Computed values

1. La₈Ge₅Bi (#82), oxygen interstitial (Oᵢ): DFT-PBEsol binding energy of one added O atom 4.36 eV, volume that one added O atom takes up 18.4 Å³, change of the cell's net moment with one O atom added 0.00 μB
2. AcCu₃ (#194), (303̄1)-oriented surface: DFT-r2SCAN work function 3.1 eV
3. Mg₂Hg (#62), (210)-oriented surface: BEEF-vdW, on RPBE's structures (remark: relaxed again to a volume 8% larger than its try's) adsorption energy of H by BEEF-vdW -0.10 eV, adsorption energy of CO by BEEF-vdW -0.34 eV, adsorption energy of H less that of CO by BEEF-vdW 0.24 eV
4. Sc₂TeO₆ (#136): DFT-r2SCAN bulk modulus 189 GPa
5. Sb8Te3S9 (P-1), (001) surface: HSE06, as a correction to r2SCAN+rVV10 ionisation energy by HSE06 at the most stable face 5.26 eV, electron affinity by HSE06 3.91 eV
6. Hf₁₅NbC₈N₈ (#1), (010)-oriented surface: DFT-r2SCAN surface energy 2.4 J/m²
7. CaV₃O₅ (#11): r2SCAN+U magnetic moment 0.0 μB per atom
8. PtTe (P42/m): r2SCAN+rVV10 share of the equilibrium shape on {001} 0.0 %
9. UFeB4 (Pbam), (041) surface: r2SCAN+rVV10 work function 3.7 eV
10. BaSn₂ (#164): r2SCAN+rVV10 magnetic moment 0.0 μB per atom
11. Ag₂SeCl₆ (#148): r2SCAN+D4 density 3.97 g/cm³, energy above competing phases 29 meV/atom
12. RbLaW₂O₈ (#12): r2SCAN+rVV10 density 6.87 g/cm³, energy above competing phases -23 meV/atom, cohesive energy 6.52 eV/atom
13. (H3O)4AgHfF12 (P-1): r2SCAN+rVV10 bulk modulus 16 GPa
14. Mg₄HgSe₅ (#160): r2SCAN+rVV10 volume 27 Å³ per atom
15. Mg₂CdTe₃ (#9): the study of doping limits (r2SCAN+rVV10, against HSE06's band edges) n-type doping limit below the conduction-band bottom 0.20 eV, p-type doping limit above the valence-band top 0.20 eV, lower doping limit 0.20 eV
16. Re₃Se₄Cl (#2): r2SCAN+rVV10 bulk modulus 37 GPa
17. Zr₇Pt₁₀ (#64): DFT-r2SCAN formation energy -1.2 eV per atom
18. BaCdO₂ (#62): r2SCANh magnetic moment 0.0 μB per atom
19. Na₃AgO₂ (#72), (121)-oriented surface: the study of adsorption in HSE06 (starting from r2SCAN's structures) adsorption energy of OH by HSE06 0.35 eV
20. Ag₈InGa₇O₁₆ (#12), carriers: electrons: DFT-HSE06 electron mass in HSE06, in the lightest direction 0.25 mₑ, electron mass in HSE06, in the heaviest direction 0.47 mₑ, assured density-of-states mass of the electrons in HSE06 0.38 mₑ, complexity factor of the electrons in HSE06 1, assured complexity factor of the electrons in HSE06 1, least vertical distance from the electrons' band to the next, near its edge, in HSE06 2.05 eV
21. CuRh2Se4 (Fd-3m): r2SCAN+rVV10 shear modulus 26 GPa, Young's modulus 71 GPa
22. Gd₄Al₄O₁₁ (#6): DFT-HSE06 calculated least direct gap 2.51 eV, calculated band gap with spin-orbit coupling 2.23 eV
23. Sr2Ag3 (Cmcm): DFT-r2SCAN surface energy of the lowest termination of the easiest face 0.39 J/m², work function of the lowest termination of the easiest face 2.52 eV
24. Cs₂CdFe(CN)₆ (#225): DFT-r2SCAN shear modulus 11 GPa, Young's modulus 32 GPa